Formula; System; Theory; Isotropic ¹⁴N hyperfine coupling a [MHz]; Axial ¹⁴N hyperfine coupling b (A∥ = a + 2b) [MHz]; Quadrupole coupling eQVzz/h of ¹⁴N [MHz]; Net spin on the atom (in its Voronoi cell) [electrons]
2H-AlN; zinc–vacancy complex (Zn_Al–Va_Al), charge -1, spin 3/2, about Cs symmetry, nucleus: N with 3 Al at 1.84 Å, 3.24 Å from the atom with the most spin; PBEsol on HSE06 geometries; 7.37; 5.92; 2.39; 0.403